DFT results

K1 O6 V1 W1 (space group P41) was studied in r2SCAN, where its density equals 4.65 g cm⁻³, its decomposition energy (negative if stable) equals 15 meV per atom and its atomization energy per atom equals 5.81 eV/atom.

Ba1 I1 N1 O6 (space group Cm) was studied in r2SCAN+rVV10, where its formation enthalpy equals -1.13 eV/atom.

Lu2S3 (space group Pnma) was studied in r2SCAN+rVV10, where its formation enthalpy equals -2.31 eV/atom.

Cl3 Sc2 Se3 Y1 (space group P2/c) was studied in r2SCAN+rVV10, where its exfoliation energy normalised by in-plane area equals 14.2 meV Å⁻².